Nb3Rh (Pm-3n), Ni substituting for Rh, 1 in 8 | r²SCAN | substitution energy 1.05 eV
Ir4Cu (I4/m), Ag replacing Cu, site fraction 1/8 | vdW-DF3-opt1 (remark: doubtful: it includes the strain energy of another functional's geometry) | substitution energy 1.10 eV
Al5PAsSb3 (R3m), Zn substituting for Al (next to 3 P and 1 Sb), 1 in 20 | HSE (remark: doubtful: it includes the strain energy of another functional's geometry) | substitution energy 0.86 eV
Ba3ZrRu2O9 (P63/mmc), Cr replacing Ru, site fraction 1/4 | HSE (remark: doubtful: the cell isn't fully relaxed) | substitution energy -5.25 eV
fcc nickel, substitutional Sc, site fraction 1/27 | GGA-PBEsol | substitution energy -0.99 eV
WMo2Al (P42/mmc), Re replacing W, site fraction 1/8 | SevenNet-l3i5 (machine-learned potential) | substitution energy -0.07 eV
fluorite-type uranium dinitride, As replacing N, site fraction 1/32 | BEEF-vdW | substitution energy 4.19 eV
SnZrCl6 (R-3), Al replacing Sn, site fraction 1/4 | BEEF-vdW (remark: doubtful) | substitution energy -0.06 eV
SrBeSbH (P3m1), Bi replacing Sb, site fraction 1/9 | WC (remark: doubtful: it includes the strain energy of another functional's geometry) | substitution energy 0.53 eV
GaPSe4 (P-42c), Sb replacing Se, site fraction 1/32 | r2SCAN+D3(BJ) | substitution energy 1.49 eV
Pt2PdZn4 (I4/mmm), Cd replacing Zn, site fraction 1/16 | optPBE-vdW (remark: doubtful: it includes the strain energy of another functional's geometry) | substitution energy 0.47 eV
Cs2LiPO4 (Cmc21), Na substituting for Li, 1 in 4 | r²SCAN | substitution energy 0.85 eV
rock-salt InAs (Fm-3m), Mo substituting for In, 1 in 16 | HSE (remark: doubtful) | substitution energy 0.47 eV
ordered Ga0.75Al0.25As (P21), Zn replacing Ga (site 3 of 3), site fraction 1/12 | HSE | substitution energy 0.63 eV
Ga4N3As (Cm), Mg replacing Ga (next to 3 N), site fraction 1/16 | GGA-PBEsol | substitution energy -0.56 eV
Zr2Pd9Zn (P4/mmm), Ti replacing Zr, site fraction 1/4 | DFT-LDA (remark: doubtful: it includes the strain energy of another functional's geometry) | substitution energy 0.75 eV
RhSnS (P-1), Te replacing S, site fraction 1/12 | DFT-LDA (remark: doubtful: it includes the strain energy of another functional's geometry) | substitution energy 1.04 eV
Sn2Si6C7Ge (Cm), As replacing C (site 2 of 7), site fraction 1/14 | HSE (remark: doubtful: the cell isn't fully relaxed) | substitution energy 3.15 eV
Zn4S2SeTe (I-4), As replacing Se, site fraction 1/5 | r2SCAN+rVV10 | substitution energy 2.14 eV
MgCd3SeTe3 (Amm2), Br replacing Se, site fraction 1/4 | AM05 (remark: doubtful: it includes the strain energy of another functional's geometry) | substitution energy 0.71 eV
V2MoFe (P4/mmm), Ni substituting for Fe, 1 in 8 | PET-OMat-S (machine-learned potential) | substitution energy 0.20 eV
Sc6Ge2PS3 (P-1), O replacing S (site 1 of 2), site fraction 1/9 | GGA-PBEsol | substitution energy -0.64 eV
Ag8SF6 (R-3), O replacing F, site fraction 1/12 | r²SCAN | substitution energy 2.51 eV
dipalladium silicide (P31m), Li replacing Si (site 2 of 2), site fraction 1/9 | GGA-PBEsol (remark: doubtful) | substitution energy 1.19 eV